Computed values

The reaction [C4H9S]* + Ru(EtCp)2 → EtCp* + [C4H9S]Ru(EtCp) (Ru(EtCp)2 = bis(ethylcyclopentadienyl)ruthenium) at a full inhibitor layer of butanethiol (bound by BuSH → C4H9S* + ½ H2; 7.0 per nm²) on pristine Rh(111) (0.99 nm² periodic slab model) was studied in optB88-vdW//r2SCAN+rVV10 (remark: not checked against measurements; a structure isn't fully relaxed; a surface atom is drawn up, over an unknown barrier; an inhibitor lifts off the surface, over an unknown barrier; from a constrained structure, not a true saddle; its electronic state is in doubt; r2SCAN+rVV10's magnetism here may be an artefact), where its ETS relative to the separated reactants equals 3.92 eV and its activation barrier relative to the adsorbed state equals 4.75 eV.
Within r2SCAN+rVV10, H2 adsorbed on amorphous HfO2 with 6.7 OH per nm², carrying the product of Mo(C6H6)2 → Mo(C6H6)* + C6H6 (1.19 nm² cell) (remark: one patch of a glass that a learned potential made; the precursor's own reaction is doubtful; the reference surface relaxed to a lower form) is found to have a d_min(H_mol–H_surf) of 2.42 Å and a Q_Bader(adsorbate) of 0.00 e.